First-principles data

CHGNet 0.3.0 (machine-learned potential) run on kappa-phase Zr9Mo4O3 finished: bulk modulus = 108 GPa
PBEsol run on LiRuO3 (Pnma) finished: bulk modulus = 145 GPa
MACE-MPA-0 (machine-learned potential) run on CaMg4Pd2 (P42/mnm) finished: bulk modulus = 52 GPa
SevenNet-l3i5 (machine-learned potential) run on IrPTe (Pmn21) finished: bulk modulus = 128 GPa
r²SCAN run on Sc3RuGa2AlZn2 (Amm2) finished: bulk modulus = 98 GPa
PBEsol run on Zr4CN (I41md) finished: bulk modulus = 176 GPa
rigid-ion Morse (force field) run on Co2TiSnO6 (R3) finished: bulk modulus = 148 GPa
PET-OMat-S (machine-learned potential) run on Mg3Te2Se (Immm) finished: bulk modulus = 49 GPa